Task: estimate the PBE result for calcite-type VBO3 in R-3c (no spin).
Answer: average DOS within approximately ±0.2 eV of the Fermi level 1.422 states/eV per atom

Task: estimate the PBEsol result for α-diplatinum silicide (+0.5% biaxial strain in the (001) plane) (remark: without LO-TO splitting).
Answer: highest Γ-point phonon frequency 341 cm^-1